Simulation summary

Compound; Space group; Case; Theory; N(E) within ~0.2 eV of EF [states/eV per atom]
CaScCu2Ga2(11-20) surface; P-3m1, trigonal; film 8.6 angstroms in thickness; vdW-DF; 0.763